[r2SCAN] beta-gallium sesquioxide (C2/m), C(O)–Zr(Ga) complex, q = -1, 6-coordinate Ga and 4-coordinate O sites, point group C1: average distance between the defect C atom and 2 neighboring Ga atoms = 1.892 Å, net spin magnetic moment = 0 μ_B
[LDA] HfO2:Ce (Pca2₁, Ce on 6.25% of cation sites), (001) thin film, in-plane biaxial strain 0%, one Hf30Ce2O64 quasirandom supercell, homogeneous ferroelectric switching along the Pbcm path in which O²⁻ penetrates the cation planes (remark: the same calculation in r2SCAN+rVV10 missed its lab check; real films switch at far lower fields): intrinsic Ec from the steepest slope of the path (forward) = 19.4 MV/cm, intrinsic switching field from the maximum slope of the energy path, backward = 19.4 MV/cm
[ωB97M-V//r2SCAN+rVV10] AlMe adsorbed on α-cristobalite SiO2(101) with 4.9 single silanols per nm², not dissociated, surface concentration 0.61E14 cm-2 (remark: the same calculation in r2SCAN+rVV10 missed its lab check): adsorption energy E_ads (negative = exothermic) = -0.71 eV
[HSE06] F on O's site in amorphous In-Ga-Zn oxide (In:Ga:Zn = 1:3:2), at an O site originally bonded to Ga at 1.79 Å, Zn at 1.94 Å, Zn at 2.10 Å, In at 2.41 Å, Fermi level at the conduction band minimum, against ½F2 and ½O2 (remark: a learned potential made the glass; not checked against measurements; one site in one model): defect formation energy E^f[X^q] for q = +1 = -0.59 eV
[r2SCAN ΔSCF on r2SCAN+rVV10 geometries] bare C54-TiSi2(001), C atom (bonded to H and 2 C; one of 4 alike) of intact adsorbed CoCp2, coverage 0.64 per nm² (remark: its lab check passed, but had no case like this; the thin slab distorts; the surface is metastable, as it has a lower form; partly dissociated, with a bond stretched by over 18%; a charge-transfer final state, so the main line may lie higher): BE(C 1s) relative to the Fermi edge with single-line experimental calibration = 283.74 eV
[transition-state theory on optB88-vdW//r2SCAN+rVV10] bare Ru(0001), (cyclopentadienyl)tris(dimethylamido)hafnium adsorbed on a full inhibitor layer of CF3COOH (bound by CF3COOH → C2O2F3* + ½ H2; 6.3 per nm²), 1.57 nm² cell, gas at 10 Pa (remark: not checked against measurements; the adsorbed precursor is ionized, so this holds only at about one per cell; with estimated vibrations): log10 of the equilibrium fractional coverage of the molecular (non-dissociated) precursor state at 250 °C, ignoring its reactions = -5.6
[HSE06] wurtzite AlN with B on 25% of the cation sites, with the dopants filling whole columns along c, stress-free, Al36B12N48 cell: basal-plane static dielectric constant at fixed strain = 8.62, clamped static relative permittivity along the c axis = 9.70
[r2SCAN+rVV10 with HSE06 band edges + a hydrogenic model with r2SCAN's band mass] indium monophosphide (InP), point defect C(P), growth conditions chosen to minimise the dopant's formation energy, chemical potentials of 0 eV (C) and -0.71 eV (P) referenced to the elements (remark: not checked against measurements): ΔEf(q = 0) with the Fermi energy at the VBM = 3.07 eV
[HSE06 on r2SCAN geometries] In-Ga-Zn oxide (amorphous, 4:2:3 metal atomic ratio), In atom (neighbours O at 2.08, 2.08, 2.10, 2.14 and 2.22 Å; nearest metal Zn at 2.97 Å; 3.18 Å from the defect) at interstitial H (charge 0; as H on metal; nearest metals Zn at 1.7 Å, In at 2.4 Å, Zn at 3.0 Å, In at 3.2 Å and Zn at 3.2 Å) (remark: a learned potential made the glass; the structure isn't a minimum in HSE06; this method's Ga and In couplings were 30 to 70% too small in two measured radicals; the isotropic part lacks core polarization; this form is never the stable one in HSE06): ¹¹⁵In isotropic hyperfine coupling constant = -29.1 MHz, smallest-magnitude principal value of the ¹¹⁵In hyperfine tensor = -28.6 MHz, principal ¹¹⁵In hyperfine coupling constant of intermediate magnitude = -29.1 MHz, ¹¹⁵In hyperfine interaction along the principal axis of strongest coupling = -29.7 MHz
[RPBE] NH2 on an initially clean (111) surface of CoSi2, topmost layers Si-Co-Si, not dissociated, surface concentration 0.91E14 cm-2: shortest N_ads–Si_surf bond distance = 1.80 Å
[PW6B95-D3(BJ)//ωB97X-D3(BJ)] gas-phase ligand exchange via proton transfer Al(CH3)3 + HN(CH3)2 → Al(N(CH3)2)(CH3)2 + CH4 (remark: the same calculation in ωB97M-V missed its lab check on activation energies): enthalpy of activation at 298 K (singlet pathway, from separated reactants) = 8.7 kJ mol⁻¹
[harmonic transition-state theory on rev-vdW-DF2] the reaction CH3C(CH2)(CH3)NH2* → CH3C(CH)(CH3)NH2* + H* on Ni(111) (remark: this method missed its lab check on barriers): log10 of the rate constant of the forward reaction in s⁻¹ at 200 °C = 10.1, log10 of the rate constant of the forward reaction in s⁻¹ at 300 °C = 10.6, log10 of the rate constant of the forward reaction in s⁻¹ at 400 °C = 11.0, log10 of the reverse rate coefficient in s⁻¹ per surface site at 300 °C, for unit coverages of the reacting species = 7.2